Within r2SCAN, interstitial Rh in amorphous Nb2O5 (cell average, taking the minimum-energy configuration from each cell) (remark: not checked against measurements; a learned potential made the glass) is found to have a transition level above valence band (+3/+1) of 2.03 eV and a transition level above valence band (+1/-1) of 2.73 eV.

A Nb_Y center in Y3Al5O12 garnet was studied in G0W0@r²SCAN + r²SCAN relaxation energies (remark: less sure for a partly filled d or f shell; the host's gap may be too narrow; not converged with the cell's size; not checked against measurements), where its transition level above valence band (+2/+1) equals 3.11 eV.